DFT results

| Crystal | Symmetry | System | Functional | Closest silver–silicon distance, charge state -1 [angstrom] | Displacement of Ag from the lattice site in charge state -1 [angstrom] |
|---|---|---|---|---|---|
| GeSi<sub>3</sub> | P-4m2 | Ag<sub>Si</sub> defect, ordered alloy, Wyckoff 2g, site coordination 2 Si + 2 Ge, d<sub>avg</sub> = 2.38 Å | DFT-r2SCAN | 2.39 | 0.11 |